{"compound": "amorphous InMgGeOx (In:Mg:Ge = 66:29:5)", "method": "r2SCAN+rVV10", "remark": "a learned potential made the glass; this method failed its lab check; its conductivities tend to be low", "600 K thermal conductivity by the Allen-Feldman (AF) method [W/(m K)]": 0.890}
{"compound": "amorphous As31Ge27Te42", "method": "r2SCAN+rVV10", "remark": "a learned potential made the glass; this method failed its lab check; its conductivities tend to be low", "600 K thermal conductivity by the Allen-Feldman (AF) method [W/(m K)]": 0.143}
{"compound": "amorphous Si-Al-O-N (cation ratio Si:Al = 60:40, N/(N+O) = 0.31)", "method": "r2SCAN+rVV10", "remark": "a learned potential made the glass; this method failed its lab check; its conductivities tend to be low", "600 K thermal conductivity by the Allen-Feldman (AF) method [W/(m K)]": 1.50}
{"compound": "amorphous Ge26Si7Te67", "method": "r2SCAN+rVV10", "remark": "a learned potential made the glass; this method failed its lab check; its conductivities tend to be low", "100 K thermal conductivity by the Allen-Feldman (AF) method [W/(m K)]": 0.122, "150 K thermal conductivity by the Allen-Feldman (AF) method [W/(m K)]": 0.126, "200 K thermal conductivity by the Allen-Feldman (AF) method [W/(m K)]": 0.128, "250 K thermal conductivity by the Allen-Feldman (AF) method [W/(m K)]": 0.129, "400 K thermal conductivity by the Allen-Feldman (AF) method [W/(m K)]": 0.129, "500 K thermal conductivity by the Allen-Feldman (AF) method [W/(m K)]": 0.130}
{"compound": "amorphous GaSnZnOx (Ga:Sn:Zn = 43:40:17)", "method": "r2SCAN+rVV10", "remark": "a learned potential made the glass; this method failed its lab check; its conductivities tend to be low", "600 K thermal conductivity by the Allen-Feldman (AF) method [W/(m K)]": 0.937}
{"compound": "amorphous titanium tellurium oxide (Ti₀.₂₂Te₀.₇₈O₂)", "method": "r2SCAN+rVV10", "remark": "a learned potential made the glass; this method failed its lab check; its conductivities tend to be low", "100 K thermal conductivity by the Allen-Feldman (AF) method [W/(m K)]": 0.327, "150 K thermal conductivity by the Allen-Feldman (AF) method [W/(m K)]": 0.432, "200 K thermal conductivity by the Allen-Feldman (AF) method [W/(m K)]": 0.509, "250 K thermal conductivity by the Allen-Feldman (AF) method [W/(m K)]": 0.564, "400 K thermal conductivity by the Allen-Feldman (AF) method [W/(m K)]": 0.656, "500 K thermal conductivity by the Allen-Feldman (AF) method [W/(m K)]": 0.685}
{"compound": "amorphous Si oxynitride with 78% N", "method": "r2SCAN+rVV10", "remark": "a learned potential made the glass; this method failed its lab check; its conductivities tend to be low", "100 K thermal conductivity by the Allen-Feldman (AF) method [W/(m K)]": 0.480, "150 K thermal conductivity by the Allen-Feldman (AF) method [W/(m K)]": 0.782, "200 K thermal conductivity by the Allen-Feldman (AF) method [W/(m K)]": 1.02, "250 K thermal conductivity by the Allen-Feldman (AF) method [W/(m K)]": 1.20, "400 K thermal conductivity by the Allen-Feldman (AF) method [W/(m K)]": 1.52, "500 K thermal conductivity by the Allen-Feldman (AF) method [W/(m K)]": 1.63}
{"compound": "amorphous Ge–Sb–Te–Se (12 at.% Ge, 11 at.% Sb, 72 at.% Te and 5 at.% Se)", "method": "r2SCAN+rVV10", "remark": "a learned potential made the glass; this method failed its lab check; its conductivities tend to be low", "600 K thermal conductivity by the Allen-Feldman (AF) method [W/(m K)]": 0.140}